Computed values

1. decomposition of NH3* to NH2* + H* over Ir(211) in the presence of coadsorbed cyclopentadienyl (Cp) at 1.6 nm⁻², 1.82 nm² of surface per periodic cell: harmonic transition-state theory on RPBE//rev-vdW-DF2 (remark: any barrier to entering the layer is left out) log10 of the reaction probability per collision from the gas (300 °C, if the layer doesn't block it) -5.0
2. the reaction CH3OH* → CH3* + OH* on Rh(111) precovered with 11.9 F per nm², 1.01 nm² cell: optB88-vdW//rev-vdW-DF2 (remark: the same calculation in rev-vdW-DF2 missed its lab check on clean surfaces' barriers) activation barrier from the adsorbed reactant 2.93 eV, reverse activation barrier from the separately adsorbed products 1.71 eV, energy of the transition state relative to the gas-phase reactant 1.43 eV, energy of the transition state less that on the clean surface, both relative to the gas 0.30 eV
3. diffusion of the pair of substitutional Nb and a vacancy on Ni sites along the Σ3 (112)[1-10] symmetric tilt grain boundary in CsCl-type NiAl: GGA-PBEsol (remark: not checked against measurements; a path might leave an antisite behind; a lower path may exist) migration barrier (along [11-1]) 3.01 eV
4. the gas-phase ion-pair formation e⁻ + ScH(NMe2)2 → Sc(NMe2)2⁺ + H⁻ + e⁻: PBE0-D3(BJ)//ωB97X-D3(BJ) (remark: not checked against measurements) thermochemical threshold energy at 0 K 7.76 eV